First-principles data

compound  symmetry  experiment  method  result
PuAgCsTe3  Cmcm  -  r²SCAN+rVV10  electron effective mass 7.30 m_e
Na2HgZnF8  P-1  -  r2SCAN meta-GGA  electron density of states mass 17 m_e; effective density of conduction states at 300 K 1.7e+21 per cm³; distance to the next conduction band of its spin 0.63 eV; hole mass 14 m_e; hole density of states mass 19 m_e; effective density of valence states at 300 K 2.1e+21 per cm³
Pd4SbAs  Cmc21  -  r2SCAN meta-GGA  mean Bader charge (Pd) -0.16 e; mean Bader charge (Sb) 0.54 e; mean Bader charge (As) 0.09 e
AgPdCa4  C2/c  -  r2SCAN meta-GGA  unscreened plasma energy of free electrons 3.13 eV; least unscreened plasma energy over polarisations 2.68 eV; lowest plasmon 9.42 eV; plasmonic quality −ε1/ε2 at 633 nm 1.6; sunlight absorbed by an opaque piece 29 %; daylight through a 10 nm film 57 %
Tl2IF5  P-1  -  r²SCAN+rVV10  electron mass (at 28° from [101]) 0.43 m_e; electron mass (at 3° from the normal to the ac plane) 1.1 m_e; electron mass (at 8° from [10−1]) 1.6 m_e
TlLuTe2  R-3m  -  r²SCAN+rVV10  electron effective mass 0.47 m_e
nitryl fluoride  P21/c  NO2F (solid): density 1.92 g/cm³  r²SCAN+rVV10  energy above hull 9 meV/atom; cohesive energy 3.37 eV/atom; density 2.06 g/cm³
yttrium iron borate  P3121  -  r²SCAN+U shifted to the HSE06 gap  refractive index at long wavelengths 1.92; electronic permittivity 3.70; refractive index at 589 nm 1.98; birefringence at long wavelengths 0.079; birefringence at 589 nm 0.088; Abbe number 22
InWTi6  R-3m  -  r2SCAN meta-GGA  nearest neighbours (Ti–W) 2.64 Å; nearest neighbours (Ti–Ti) 2.69 Å; nearest neighbours (Ti–In) 2.92 Å
barium aluminum niobate  Fm-3m  -  r2SCAN meta-GGA  electron effective mass 1.30 m_e
Ca2BrCl3  R-3m  -  r²SCAN+rVV10  electrons per atom (filled shells, Br 4p) 5.7; band centre from the valence band top (filled shells, Br 4p) -0.91 eV; electrons per atom (filled shells, Cl 3p) 5.8; band centre from the valence band top (filled shells, Cl 3p) -1.58 eV
BiCr3(BO3)4  R32  -  r²SCAN+U  elastic constant (C11) 377 GPa; elastic constant (C12) 171 GPa; elastic constant (C13) 118 GPa; elastic constant (C33) 218 GPa; elastic constant (C44) 72.6 GPa; elastic constant (C14) 36.8 GPa